First-principles data

1. tetragonal LaTaO4 (lanthanum tantalate) (P-4m2): GGA-PBEsol conduction-band effective mass 0.82 m_0
2. rhombohedral ScBiSeTe2 (R3m): GW (G0W0 from PBE) computed bandgap energy 0.90 eV
3. monoclinic Nb4TaZrN6 (C2/m), at 2.5 GPa: r2SCAN meta-GGA longest Nb bond length in the first coordination shell 2.375 angstrom, change in cell volume -0.807 %
4. tetragonal Zr2CaPbO6 (P4/mmm): GGA-PBE mh* (harmonic average over directions) 0.508 m_0